Calculated properties

[HSE06] Ba3SrC8 [C2], +1.8% shear strain between [100] and [010]: calculated direct gap E_g,dir = 3.573 eV, strain energy per atom = 0.641 meV/atom, τ_shear = 0.494 GPa
[LAK] MoSiGe [P3212]: calculated direct gap E_g,dir = 0.681 eV